Simulation summary

## LiFeP [P4/nmm], (100) surface, 9.1 Å film
PBEsol results
remark: doubtful
E_surf: 1.85 J m⁻²

## Ca1 I1 Sb1 Sr1 [P4/mmm]
r2SCAN+D3(BJ) results
remark: doubtful: the gap is so narrow that the bands may be crossed or inverted
theoretical lowest direct band-gap energy E_dir: 0.018 eV

## SnGe3Si2N8 [Pm]
r2SCAN results
theoretical widest gap in the density of states around EF: 2.675 eV
theoretical HOMO-LUMO gap: 2.675 eV

## Mo2 Nb1 Ta2 W1 [Cmm2]
r2SCAN results
unit cell dimension a: 3.218 Å
length of lattice vector b: 4.631 Å
cell length c: 13.46 Å

## Co2 Fe1 O4 [Imma], manganese dopant on a cobalt site (4-fold site), dopant: Mn, 12.5%
PBEsol results
average DOS within approximately ±0.4 eV of the Fermi level: 0.654 states/eV per atom
spin polarisation of the electronic states near the Fermi level: -74.38 %
cell spin magnetic moment: 18 μB
highest spin magnetic moment among all atomic sites: 3.529 μB

## potassium niobate [Pm], hafnium dopant on a niobium site, (001)-oriented, in-plane biaxial strain of +2.25%, 1 of 6 sites doped
LDA results
remark: doubtful: the moment doesn't fit the electron count, so bands are partly filled on this k-mesh
cell spin magnetic moment: 0.507 μB
highest spin magnetic moment among all atomic sites: 0.025 μB

## β-Ti3Au [Pm-3n], indium dopant on a gold site, on 1 of 8 sublattice sites
r2SCAN results
average DOS within approximately ±0.4 eV of the Fermi level: 0.977 states/eV per atom

## Nb1 O5 Ta1 [Pmm2], tin dopant on a tantalum site (5-fold site), on 1 of 4 sublattice sites
PBE results
unit cell dimension a: 3.867 Å
length of lattice vector b: 7.469 Å
cell length c: 6.227 Å
⟨dNN⟩ (dopant site, 5-fold coordination): 2.050 Å
ΔV_atom/V_atom: 1.200 %

## ordered Mg0.5Zn0.5S0.75Se0.25 [P3m1], (11-20) surface, 9.8 Å thick
PBEsol results
theoretical lowest direct band-gap energy E_dir: 2.498 eV

## Mg1 O3 Zn2 [Imm2], neutral antisite zinc on the magnesium sublattice, +1% biaxial strain in the (100) plane (cubic {110}), 30-atom supercell, referenced to the pure elements
SevenNet-l3i5 (machine-learned potential) results
defect formation energy: 2.34 eV

## C3 Nb2 Ta1 [P-3m1], titanium dopant on a niobium site, on 1 of 8 sublattice sites
PET-MAD-S 1.6 (machine-learned potential) results
ΔE_sub: -0.94 eV

## A15 Ta3Si [Pm-3n], bismuth dopant on a silicon site, dopant: Bi, 12.5%
SCAN results
remark: doubtful
average DOS within approximately ±0.4 eV of the Fermi level: 0.793 states/eV per atom

## Pb1 Tl3 [P63/mmc], (0001) surface, 11.2 Å thick
LDA results
work function Φ: 4.04 eV

## Cu2 S2 Sr1 [I4/mmm], arsenic dopant on a sulfur site, on 1 of 10 sublattice sites
SevenNet-l3i5 (machine-learned potential) results
ΔE_sub: 0.96 eV

## Ge1 S3 Sn1 [P21/c], isolated sheet, 1L
rev-vdW-DF2 results
valence band maximum below the vacuum level: 5.82 eV

## Ge6 Si5 Sn1 [Pmm2], neutral tin interstitial, 24-atom supercell
PBEsol results
maximum change in position of a host atom: 1.656 Å

## Al2 As1 In1 P2 [P3m1], (11-20) surface, 6.0 Å thick
r2SCAN results
remark: doubtful: it includes the strain energy of another functional's geometry
E_surf: 0.88 J m⁻²

## ordered Na2Zn0.5Cd0.5S2 [I222], (001) surface, 5.4 Å thick
r2SCAN results
average nearest-neighbor distance: 2.577 Å
separation of the film's two opposite outermost atomic planes: 2.842 Å
shortest nearest-neighbor distance: 2.399 Å

## Nb1 Sn2 [Fddd], antimony dopant on a tin site (site 2 of 2), dopant: Sb, 12.5%
LDA results
average DOS within approximately ±0.4 eV of the Fermi level: 0.495 states/eV per atom

## Hf1 Se2 Sn1 Te2 [Pm], isolated sheet, 2L
LDA results
theoretical bandgap: 0.00 eV

## Hf1 N3 Ti1 Zr1 [P3m1], scandium dopant on a zirconium site, dopant: Sc, 25%
r2SCAN+D3(BJ)-ATM results
average DOS within approximately ±0.4 eV of the Fermi level: 0.328 states/eV per atom

## In1 O7 Sc1 Si2 [C2]
PBE results
Si–neighbour distance averaged over the 4 closest atoms: 1.643 Å

## C5 Si3, isolated sheet
PBEsol results
EA: 3.62 eV

## Al1 As2 Ga2 Sb1 [I-4m2], (100) surface, 6.3 Å thick
PBEsol results
valence band maximum below the vacuum level: 4.82 eV

## rock-salt magnesium sulfide, (001) surface, 7.8 Å thick
PBEsol results
EA: 2.83 eV

## gallium arsenide, (110) surface, 12.1 Å thick
LAK results
remark: doubtful: it includes the strain energy of another functional's geometry
E_surf: 0.70 J m⁻²
experiment: surface energy 0.76 J/m² ((110) face, fracture surface energy)

## titanium disulfide [P63/mmc]
rVV10 results
remark: doubtful
average DOS within approximately ±0.2 eV of the Fermi level: 0.289 states/eV per atom

## Ir1 Sn4 [Ccce], (110) surface, 5.6 Å thick
PET-OMat-S (machine-learned potential) results
E_surf: 0.47 J m⁻²

## Hf1 Ni2 Si2 [I4/mmm], (100) surface, 5.6 Å thick
PBEsol results
average DOS within approximately ±0.2 eV of the Fermi level: 0.755 states/eV per atom

## InAlAs2 [P3m1]
PBEsol results
formation energy per atom: -0.29 eV/atom

## YPt2Si2 [P4/nmm], (100) surface, 6.3 Å film
PBE results
work function Φ: 4.37 eV

## HfTiN [Cmmm], neutral N vacancy (next to 2 Hf and 4 Ti), 24-atom cell
LDA results
average DOS within approximately ±0.4 eV of the Fermi level: 0.585 states/eV per atom